Computed values

- NbSr₂O₄ (I4/mmm, #139): SCAN+rVV10 density of states within about 0.2 eV of the Fermi level 0.409 states/eV per atom
- Pd2Zn3 (R-3m): PBEsol density of states within about 0.2 eV of the Fermi level 0.204 states/eV per atom, shear modulus (Hill average) 41.97 GPa, Young's modulus (Hill average) 114.8 GPa, elastic constant C11 254.0 GPa, elastic constant C12 114.2 GPa, elastic constant C13 87.58 GPa
- TaTi2MoP4 (Pmm2): LDA density of states within about 0.2 eV of the Fermi level 0.759 states/eV per atom, spin polarisation near the Fermi level -3.21 %, largest spin moment on one atom 0.080 μB
- ZrWTiN2 (Cc): PBEsol density of states within about 0.2 eV of the Fermi level 0.315 states/eV per atom, shear modulus (Hill average) 139.9 GPa, Young's modulus (Hill average) 358.6 GPa, Poisson's ratio (Hill average) 0.282, longitudinal speed of sound in a polycrystal 6.864 km/s, transverse speed of sound in a polycrystal 3.784 km/s
- Mo₂TaHf (P4/mmm, #123): OFR2 density of states within about 0.2 eV of the Fermi level 1.219 states/eV per atom, mean Fermi velocity 4.604 10⁵ m/s
- CoMn3B2 (Fmm2), on the lattice of PdMn3B2: r2SCAN-L density of states within about 0.2 eV of the Fermi level 0.798 states/eV per atom, spin polarisation near the Fermi level -17.27 %, largest spin moment on one atom 2.970 μB
- CaLa2AlO (P4/mmm): SCAN+rVV10 density of states within about 0.2 eV of the Fermi level 0.471 states/eV per atom
- Ir₅Cr (P-62m, #189): HISS density of states within about 0.2 eV of the Fermi level 0.479 states/eV per atom
- CuAu₃ (I4/mmm, #139): LDA density of states within about 0.2 eV of the Fermi level 0.283 states/eV per atom, mean Fermi velocity 11.07 10⁵ m/s
- Cd₂Ca₃ (P-3m1, #164), same cell size and shape as Ca₃Ag₂: r2SCAN density of states within about 0.2 eV of the Fermi level 0.673 states/eV per atom, Drude plasma energy (mean over directions) 2.247 eV, Drude plasma energy (in the basal plane) 1.985 eV, Drude plasma energy (along c) 2.696 eV, resistivity times mean free path, ρλ (mean over directions) 41.49 10⁻¹⁶ Ω m², resistivity times mean free path, ρλ (in the basal plane) 51.12 10⁻¹⁶ Ω m²
- Si₃C (P-3m1, #164), uniaxial strain ε = +3% along [11-20]: HSE06 density of states within about 0.2 eV of the Fermi level 0.099 states/eV per atom, energy relative to the unstrained cell 6.737 meV/atom, uniaxial stress, positive in tension 5.183 GPa
- Ta6AlSi (Pm-3): HSE06 density of states within about 0.2 eV of the Fermi level 1.066 states/eV per atom
- Ge₂C (I-4m2, #119): WC density of states within about 0.2 eV of the Fermi level 0.069 states/eV per atom
- MoRh2Zn (P4/mmm): vdW-DF2 density of states within about 0.2 eV of the Fermi level 0.697 states/eV per atom, mean Fermi velocity 4.977 10⁵ m/s, shear modulus (Hill average) 77.64 GPa, Young's modulus (Hill average) 200.7 GPa, elastic constant C11 307.5 GPa, elastic constant C12 80.86 GPa
- TaWS₂Se₂ (P-6m2, #187): LDA density of states within about 0.2 eV of the Fermi level 0.469 states/eV per atom
- Ta6CN2 (P312): vdW-DF3-opt2 density of states within about 0.2 eV of the Fermi level 0.300 states/eV per atom
- AlZn₂AuY₄ (R-3m, #166): BEEF-vdW density of states within about 0.2 eV of the Fermi level 0.771 states/eV per atom
- Cu₂CaSrSi₂ (P4mm, #99), same cell size and shape as SrCaIr₂Si₂: PBEsol density of states within about 0.2 eV of the Fermi level 0.491 states/eV per atom, Drude plasma energy (mean over directions) 3.993 eV, Drude plasma energy (in the basal plane) 4.504 eV, Drude plasma energy (along c) 2.696 eV, resistivity times mean free path, ρλ (mean over directions) 16.14 10⁻¹⁶ Ω m², resistivity times mean free path, ρλ (in the basal plane) 12.96 10⁻¹⁶ Ω m²
- Rh2Sn3Ge (Fmm2), on the lattice of Rh2InSn3: r2SCAN density of states within about 0.2 eV of the Fermi level 0.394 states/eV per atom
- SiSn (Iba2): SCAN+rVV10 density of states within about 0.2 eV of the Fermi level 0.170 states/eV per atom
- PtRu₄Hf (F-43m, #216), same cell size and shape as HfCo₄Pt: HSE06 density of states within about 0.2 eV of the Fermi level 0.785 states/eV per atom
- CuPd₂Zr (I4/mmm, #139): HISS density of states within about 0.2 eV of the Fermi level 0.330 states/eV per atom, mean Fermi velocity 6.266 10⁵ m/s
- NbPt (Pmma), +1.6% uniaxial strain along [001]: PBEsol density of states within about 0.2 eV of the Fermi level 0.852 states/eV per atom, mean Fermi velocity 4.035 10⁵ m/s, energy relative to the unstrained cell 4.164 meV/atom, uniaxial stress, positive in tension 5.175 GPa
- AuTiZr₂ (P4/mmm, #123): MS2 density of states within about 0.2 eV of the Fermi level 0.889 states/eV per atom, mean Fermi velocity 2.509 10⁵ m/s